{"compound": "WSi2O7", "space_group": "No. 100", "method": "r²SCAN+rVV10", "D_calc [g/cm3]": 3.94, "decomposition energy (negative if stable) [meV atom⁻¹]": 58, "cohesive energy E_c [eV per atom]": 6.51}
{"compound": "Ge2N", "space_group": "P21/c", "method": "r2SCAN meta-GGA", "V/N [Å³ per atom]": 17.1}
{"compound": "La2GaSi", "space_group": "No. 11", "method": "r2SCAN meta-GGA", "formation enthalpy [eV per atom]": -0.78}
{"compound": "Y2MoN4", "space_group": "P21/c", "method": "r2SCAN meta-GGA", "formation enthalpy [eV per atom]": -1.38}